Calculated properties

Calculations on copper substituting for titanium in B2 TiRu in Pm3̄m (12.5% Cu substitution) with r²SCAN yield a lattice constant a of 3.050 Å, a mean distance from the doped site to its 8 nearest neighbours of 2.655 Å and a change in volume per atom of -1.586 %.